Computed values

Formula, Symmetry, Theory, Average volume per atom [A^3/atom]
La2RuSe, "R-3m, No. 166", MACE-MPA-0 (machine-learned potential), 27.5
NaCu2PSe4, I-42m, DFT-LDA, 21.5